At the harmonic transition-state theory on optB88-vdW//rev-vdW-DF2 level, CHCCHC* dissociation to 2 CHC* on Rh(100) (remark: the same calculation in rev-vdW-DF2 missed its lab check on barriers) shows a 200 °C forward rate constant, log10(k/s⁻¹) of 3.4, a 300 °C forward rate constant, log10(k/s⁻¹) of 5.2, a 400 °C forward rate constant, log10(k/s⁻¹) of 6.5 and a 300 °C reverse rate constant per site at unit coverages, log10(k/s⁻¹) of 2.0.
At the harmonic transition-state theory on RPBE//rev-vdW-DF2 level, Ir(CH₂CHCH₂)₃* dissociation to Ir(CH₂CHCH₂)₂(CH₂CCH₂)* + H* on CO/Ir(211) with 7.7 CO species/nm² (cell cross-section 1.82 nm^2) (remark: may be too fast, as any rise to the separated fragments isn't counted; the reactant is unbound in this method, so this means little) shows a 200 °C forward rate constant, log10(k/s⁻¹) of 1.5, a 300 °C forward rate constant, log10(k/s⁻¹) of 3.5 and a 400 °C forward rate constant, log10(k/s⁻¹) of 4.9.